Computed values

- Ca3Bi2Se6 in R-3m: mTASK conduction-band effective mass 0.43 m0